Simulation summary

Task: estimate the PET-OMat-S+D3(BJ) (machine-learned potential) result for monoclinic Ba4SnGeBi4 (space group Cm).
Answer: shear modulus (Hill average) 12.23 GPa, Young's modulus (Hill average) 32.37 GPa, highest zone-centre vibration of the computed cell 158.6 cm⁻¹, energy of mixing from Ba2GeBi2 and Ba2SnBi2 in the C2/m structure 1.807 meV/atom, Poisson's ratio (Hill average) 0.323 and longitudinal speed of sound in a polycrystal 2.592 km/s

Q: What does PET-MAD-S 1.6 (machine-learned potential) give for tetragonal NaTaN2 (space group I-42d)?
A: The shear modulus (Hill average) is 32.56 GPa, the Young's modulus (Hill average) is 83.10 GPa, the elastic constant C11 is 110.1 GPa, the elastic constant C12 is 29.77 GPa, the elastic constant C13 is 51.44 GPa and the elastic constant C33 is 73.68 GPa.

Task: estimate the MACE-MPA-0 (machine-learned potential) result for tetragonal Y2Sc2In2O (space group I4/mmm).
Answer: shear modulus (Hill average) 39.07 GPa, Young's modulus (Hill average) 97.43 GPa, elastic constant C11 111.7 GPa, elastic constant C12 57.01 GPa, elastic constant C13 33.53 GPa and elastic constant C33 108.8 GPa

Task: estimate the SevenNet-l3i5 (machine-learned potential) result for tetragonal BaNiGa3 (space group I4mm).
Answer: shear modulus (Hill average) 20.74 GPa, Young's modulus (Hill average) 55.29 GPa, elastic constant C11 78.93 GPa, elastic constant C12 33.05 GPa, elastic constant C13 46.90 GPa and elastic constant C33 92.07 GPa